Computed values

SnGe6C [P3m1], indium atom occupying a tin lattice site (InSn), substitution level 1/4
functional: r2SCAN+D3(BJ)
remark: doubtful
DOS within ~0.4 eV of EF: 0.084 states/eV per atom

hexagonal lanthanum(III) oxide, (0001) surface, 6.0 Å thick layer
functional: r²SCAN
nearest-neighbor distance averaged over all atoms: 2.424 Å
film thickness t from the outermost nuclear positions: 4.219 Å
smallest interatomic separation: 2.349 Å

MoWTe4 [Cm]
functional: PBE+D3(BJ)
remark: without LO-TO splitting
highest optical phonon frequency at Γ: 278 cm-1

wurtzite magnesium telluride, (10-10) surface, 11.9 Å thick layer
functional: HSE06@PBE
ionization potential (IP): 6.27 eV